Simulation summary

Q: What does r2SCAN give for tetragonal FOY?
A: The band edge's slope at 300 K (valence edge at a fixed lattice) is 0.55 meV/K, the band edge's zero point shift (valence edge at a fixed lattice) is 355 meV and the band edge's shift at 300 K (valence edge at a fixed lattice) is 441 meV.

Task: estimate the r2SCAN result for orthorhombic Cu2S3Si (Cmc21, orthorhombic).
Answer: band edge's slope at 300 K (valence edge at a fixed lattice) 0.00 meV/K, band edge's zero point shift (valence edge at a fixed lattice) 22 meV and band edge's shift at 300 K (valence edge at a fixed lattice) 17 meV

Task: estimate the r2SCAN result for monoclinic O3Sr2Zn (C2/c, monoclinic).
Answer: band edge's slope at 300 K (conduction edge at a fixed lattice) -0.38 meV/K, band edge's zero point shift (conduction edge at a fixed lattice) -152 meV and band edge's shift at 300 K (conduction edge at a fixed lattice) -216 meV